W2CoCu (Pmm2)
functional: DFT-HSE06
calculated band gap: 0.0 eV

VFe5 (#10)
functional: PET-OMat-S (machine-learned potential)
volume: 12 Å³ per atom

Co2NiZnN (#123)
functional: DFT-PBEsol
transverse speed of sound in a polycrystal: 3.219 km/s
elastic Debye temperature: 497.9 K

Pd5SnP (#123)
functional: DFT-HSE06
formation energy: -0.7 eV per atom